We ran DFT (PBEsol) on Hf4C3 (hafnium carbide) (R-3m) and found that its bulk modulus is 185 GPa. We ran r2SCAN meta-GGA on ε-Ni3N and found that its density of states within about 0.2 eV of the Fermi level is 0.569 states/eV per atom, its shear modulus (Hill average) is 80.11 GPa, its Young's modulus (Hill average) is 214.5 GPa, its elastic constant C11 is 318.9 GPa, its elastic constant C12 is 171.8 GPa and its elastic constant C13 is 175.6 GPa. We ran TASK on SiCl4 (I-43m) (at 1.5 GPa) and found that its hole mass (harmonic mean over directions) is 1.919 m_e and its median energy of the optical transitions is 12.69 eV. We ran DFT (PBEsol) on MoC (molybdenum carbide) (P63/mmc) and found that its density of states within about 0.4 eV of the Fermi level is 0.358 states/eV per atom, its shear modulus (Hill average) is 231.7 GPa, its Young's modulus (Hill average) is 574.0 GPa, its Poisson's ratio (Hill average) is 0.239, its longitudinal speed of sound in a polycrystal is 8.787 km/s and its transverse speed of sound in a polycrystal is 5.149 km/s. Measurements on MoC (hexagonal) find a Poisson's ratio of 0.204.